[r2SCAN on PBEsol geometries] WC (space group P-6m2), randomly placed H atoms on C sites, 5.9 per 100 lattice sites, or 12% of the C sites: density of states at the Fermi level = 0.25 states/(eV atom)
[LAK with a full core hole on r2SCAN geometries] amorphous In-Ga-Zn oxide (In:Ga:Zn = 1:1:2), O atom (neighbours Ga at 1.87 Å (which has 4 O), Zn at 1.99 Å (3 O), Zn at 2.14 Å (4 O), In at 2.17 Å (6 O)), defect-free, quenched sample 2, 1 eV broadening, energy scale calibrated to ZnO's measured peak (remark: such values missed their lab check; a learned potential made the glass): O K-edge onset energy (σ = 0.25 Mb) = 532.45 eV, O K-edge XAS intensity-weighted average energy (IWAE, 528–548 eV) = 538.26 eV, X-ray absorption peak energy Ep (O K edge, 1st of 2 peaks) = 534.0 eV, O K-edge photoabsorption peak location (no. 2 of 2) = 536.9 eV
[r2SCAN + Boltzmann transport with a constant mean free path] B20 PdGa, r2SCAN-optimized geometry (remark: this method missed its lab check): ordinary Hall effect (OHE) coefficient at 295 K (weak field, negative for electrons) = 6.02 ×10⁻¹⁰ m³/C
[r2SCAN] beta-Si3N4 (space group P63/m), P on Si's site next to P on Si's site, charge -2, C1 symmetry (remark: further local modes may be missing): shortest P–N bond length at the defect = 1.532 Å, net μ_spin = 0 μB
[LAK on r2SCAN geometries] amorphous In-Ga-Zn-O (In:Ga:Zn = 3:1:1), H atom (of a hydroxyl; nearest O at 0.988 and 1.73 Å; its O has Zn at 1.97 Å (which has 4 O), In at 2.20 Å (6 O)) at interstitial H (charge +1; as a hydroxyl; nearest metals Zn at 2.4 Å, In at 2.6 Å, Ga at 2.7 Å, In at 3.1 Å and In at 3.1 Å) (remark: such values missed their lab check, which had only other elements; a learned potential made the glass): C_Q (e²qQ/h) of ²H = 0.222 MHz, asymmetry ηQ of the quadrupole coupling tensor = 0.02
[HSE06 on r2SCAN geometries] amorphous InGaZnO4 of low density (5.53 g/cm³), O atom (bonded to 2 In, 1 Ga and 1 Zn; 3.19 Å from the defect) at an O vacancy (charge 0; the missing O was bonded to 1 Ga and 2 Zn; nearest metals Ga at 1.4 Å, Zn at 1.8 Å, Ga at 2.9 Å, Zn at 3.1 Å and Ga at 3.8 Å) (remark: such values missed their lab check; a learned potential made the glass; the sign means little, as η is near 1): C_Q (e²qQ/h) of ¹⁷O = 3.88 MHz
[r2SCAN on r2SCAN+rVV10 geometries] amorphous MgAl2O4, reaction Al-O + H2O → Al-OH + H-O of one molecule with one Al-O bond, at one 1.83 Å bond picked for a low transition state, with the attacked Al bonded to 4 O, and the leaving O to 3 Al at angles of 112° and 131° to the bond (remark: not checked against measurements; a learned potential made the glass; other bonds change too; the search is unsure in glasses with a metal; includes a lasting rearrangement of the glass): insertion energy of the intact molecule from the gas phase to a site beside the bond in the empty glass = 0.06 eV
[HSE06 (relaxed in HSE06)] O vacancy holding one H in amorphous Ga-Zn oxide (Ga:Zn = 1:1), averaged over sites, EF = CBM, ½O2 and ½H2 references (remark: a learned potential made the glass; not checked against measurements): E^f (q = +1) = 3.93 eV
[LAK + Boltzmann transport with a constant mean free path] spinel CuRh2S4 (space group #227), r2SCAN-optimized geometry (remark: the same calculation in r2SCAN missed its lab check; the mean Hall coefficient's sign depends on the scattering that is assumed): 1/(e·abs(mean RH)) at 295 K = 32.9 ×10²² cm⁻³, Hall mobility μH at 295 K per nanometer of mean free path = 0.0733 cm² V⁻¹ s⁻¹
[HSE06] α-quartz silica (space group #154), V(O)–S(O) pair, total magnetic moment 1 μB for q = +1 and 0 μB for q = 0, metastable configuration at q = +1 (remark: one charge is never the lowest (negative U); such barriers missed their lab check, and real ones can be far lower): ΔEb for hole capture, q = 0 (classical, from potential energy curves along the configuration coordinate) = 0.14 eV, Marcus hole-capture barrier, q = 0 = 0.09 eV
[r2SCAN on r2SCAN+rVV10 geometries] amorphous TiO2, one Ne atom, at one cell's bottleneck, in a ring of 4 Ti and 4 O atoms, centred 0.99 Å from the nearest atom of the undisturbed glass, closest contact Ne to O 2.19 Å (remark: not checked against measurements; a learned potential made the glass; bonds of the glass change): permeation activation energy EP (maximum along the most favorable pathway through the glass, measured from the free gas) = 2.54 eV, diffusion activation energy ED (maximum along the most favourable pathway through the glass, measured from the most stable site) = 2.27 eV
[CCSD(T)//ωB97X-D3(BJ)] SiBr3 + Br⁻ channel of DEA to gaseous SiBr4 (remark: not checked against measurements): Eth (thermochemical, 0 K) = 0.48 eV
[r2SCAN on r2SCAN+rVV10 geometries] non-crystalline SiCN hydrogenated to 21 at.% H (cell formula Si46N32C26H28), one NH3 molecule, lowest-energy site in one cell, centered 0.4 Å from the nearest atom of the pristine glass, shortest contact N–Si 1.86 Å (remark: not checked against measurements; the glass is a bond-switching model; bonds of the glass change; for the intact gas, which may also react with the glass; counted from a lower form of the glass): binding energy of the dissolved species in the host (free gas as zero, negative if bound) = -1.55 eV
[ωB97M-V//ωB97X-D3(BJ)] polar dissociation of an isolated AlCl3(CO) molecule to AlCl2(CO)⁺ and Cl⁻ by electron impact (remark: not checked against measurements): Eth (thermochemical, 0 K) = 8.51 eV
[transition-state theory on r2SCAN+rVV10] a-SiBCN containing 8 at.% H (Si28B24N54C8H10 cell), one Ar atom, one cell's bottleneck, 5 Si/4 B/1 C/8 N ring, center 1.71 Å from nearest pristine-glass atom, min. contact 1.91 Å (Ar–H) (remark: not checked against measurements; the glass is a bond-switching model; may hold only below about 10^5 Pa; uncertain by an order of magnitude or more; a real film may be far more permeable): common logarithm of that cell's permeation coefficient in mol/(m s Pa) for a dilute gas at 25 °C = -25.7
[RPBE ΔSCF on r2SCAN+rVV10 geometries] clean C54 TiSi2(001) surface, Cl atom (bonded to B, and to Ti of the surface; one of 3 alike) of intact adsorbed BCl3, coverage 0.64 × 10¹⁴ cm⁻² (remark: not checked against measurements; the thin slab distorts; the surface is metastable, as it has a lower form): ΔEB(Cl 2p3/2) relative to B-bonded Cl in BCl3 gas with the surface's pre-adsorption work function added = -3.18 eV
[scalar-relativistic r2SCAN] two-atom system of uncharged Ni and Zr in free space, lowest electronic state found, positive when Zr carries the partial positive charge: electric dipole moment at an internuclear distance of 0.6 Å = 3.74 D, electric dipole moment at an internuclear distance of 0.7 Å = 3.32 D, electric dipole moment at an internuclear distance of 0.8 Å = 3.83 D, electric dipole moment at an internuclear distance of 0.9 Å = 3.92 D, electric dipole moment at an internuclear distance of 1 Å = 3.71 D, electric dipole moment at an internuclear distance of 1.1 Å = 3.50 D
[ωB97M-V//ωB97X-D3(BJ)] gaseous MoH4, name: molybdenum tetrahydride: Mo 4d AO contribution to the excess-electron MO (optimized anion) = 64 %, H 1s AO contribution to the excess-electron MO (optimized anion) = 30 %, proportion of the added electron's orbital lying outside the occupied shells of the free atoms at the optimized anion geometry = 6 %, root-mean-square radius of the excess electron's orbital at the optimized anion geometry = 1.7 Å
[r2SCAN + Boltzmann transport with a constant mean free path] m-Ni4B3, r2SCAN-optimized geometry with lattice parameters b < a < c (remark: this method missed its lab check; a component's sign depends on the scattering that is assumed; the bands' parts of the mean Hall coefficient nearly cancel, so unequal scattering could change even its sign): directional mean of the ordinary Hall coefficient for ωcτ ≪ 1 at 295 K (RH < 0 for electrons) = 1.16 ×10⁻¹⁰ m³/C
[PBEsol ΔSCF on HSE06 geometries] Si2N2O/Si(001) stack, O atom (bonded to 2 Si at 1.60 to 1.62 Å with an angle of 116°; 2.6 Å from the defect's centre; 4.1 Å into the amorphous Si2N2O from the interface) at a Si dangling bond (backed by two N and one O) with added OH (charge 0; 3.9 Å into the amorphous Si2N2O from the interface) in a stack (remark: atoms' shifts narrowly missed their lab check; one small model of the interface): O 1s core-level shift relative to the same atom in the defect-free structure = 0.40 eV, initial-state O 1s binding energy shift relative to the same atom in the defect-free structure = 0.41 eV, final-state relaxation contribution to the O 1s BE shift vs. the same atom with no defect = -0.01 eV
[DD-PBE0 on HSE06 geometries] diamond cubic silicon (space group #227), H(i)–Pt(Si) pair, charge 0, spin 1/2, about Cs symmetry, nucleus: Si with 4 Si at 2.36 to 2.38 Å, 3.89 Å from the atom with the most spin, mean of 2 alike: atomic spin population (Voronoi partitioning) = 0.020 electrons
[ωB97X-D3(BJ)] gaseous MoCl2(CO)⁺, quartet, cation of: carbonyldichloromolybdenum: distance between the central Mo atom and a coordinating Cl atom = 2.190 Å, R_Mo–C = 2.118 Å, C–Mo–Cl interatomic angle = 100 °, chlorine–molybdenum–chlorine angle = 122 °
[r2SCAN] amorphous In-Ga-Zn-O (In:Ga:Zn = 1:3:6), O atom (bonded to 1 In, 1 Ga and 2 Zn; 2.59 Å from the defect) at an O vacancy holding one H (charge -1; as H on metal; the missing O was bonded to 1 In, 2 Ga and 1 Zn; nearest metals Ga at 1.7 Å, Ga at 1.7 Å, Zn at 1.9 Å, In at 2.6 Å and Ga at 3.2 Å) (remark: not checked against measurements; a learned potential made the glass; metals trap two of the electrons, and in HSE06 such forms are almost never as stable as charge +1; without the cell's charged background, about 0.2 eV higher per unit of positive charge; with the core hole its sign may differ): O 1s binding energy shift without final-state effects, relative to the O average in the defect-free film = -0.38 eV, initial-state O 1s core-level binding energy shift relative to the same atom in the defect-free structure = -0.24 eV
[B2GP-PLYP-D3(BJ)//ωB97X-D3(BJ)] gaseous MoCp, name: (cyclopentadienyl)molybdenum: vertical IE = 6.09 eV